| Crystal | Case | Method | Remark | Smallest-magnitude principal value of the ⁷⁵As hyperfine tensor [MHz] | ⁷⁵As A-tensor principal value (second largest in magnitude) [MHz] | Largest-magnitude principal value of the ⁷⁵As hyperfine tensor [MHz] |
|---|---|---|---|---|---|---|
| ZB gallium(III) arsenide | defect pair of nitrogen at the arsenic position and a gallium-site vacancy (N_As–V_Ga), charge -2, spin 1/2, about C1 symmetry, nucleus: As with 4 Ga at 2.45 to 2.50 Å, 7.71 Å from the atom with the most spin | HSE06 | the isotropic part lacks core polarization; in a test radical the isotropic part was over 25% off the all-electron value | 5.12 | 6.02 | 47.4 |